Calculated properties

SevenNet-0 (machine-learned potential) gives ZrNiPdSi2 (I-4m2, no. 119) a stiffness matrix element C44 of 54.89 GPa, a Hill-averaged Poisson ratio of 0.384, a longitudinal sound velocity vl (polycrystalline) of 5.840 km/s, an isotropic aggregate VS of 2.535 km/s and a Debye characteristic temperature from elastic data of 346.0 K.
PBEsol gives CrTiCl5 (Immm, no. 71) (remark: without LO-TO splitting) an ω_max(Γ) of 392 cm⁻¹.
r2SCAN gives Ga2PSb (P3m1) a V/N of 24.4 Å³ per atom.
SevenNet-l3i5 (machine-learned potential) gives CuCo4NiGa2 (R-3m) a bulk modulus K of 180 GPa.